DFT results

DFT (PBEsol) run on ZnCdN12 (space group P1) (remark: doubtful: the cell and its end members may not have kept one structure) finished: energy of mixing from ZnN6 and CdN6 in the C2 structure = 2.328 meV/atom